compound & symmetry & method & remark & intrinsic σ/τ along the a axis at 600 K [×10¹⁸ per Ω m s] & intrinsic σ/τ along the a axis at 900 K [×10¹⁸ per Ω m s] & undoped electrical conductivity over relaxation time along the b axis at 600 K [×10¹⁸ per Ω m s] & undoped electrical conductivity over relaxation time along the b axis at 900 K [×10¹⁸ per Ω m s] & undoped conductivity σ along lattice vector c divided by scattering time τ at 600 K [×10¹⁸ per Ω m s] & undoped conductivity σ along lattice vector c divided by scattering time τ at 900 K [×10¹⁸ per Ω m s] \\
\hline
LiCaSb & Pnma & r²SCAN + spin-orbit coupling & The undoped crystal's own electrons and holes change the coefficient by 10 μV/K or more up to 10¹⁸ per cm³ at 900 K, and the second set's often at heavier doping and lower temperature too. Those values hang on the gap, and on giving electrons and holes the same relaxation time. r2SCAN usually makes a gap too narrow. HSE06 gives these bands a gap of 1.06 eV & 0.0013 & 0.038 & 0.0012 & 0.039 & 0.00095 & 0.032 \\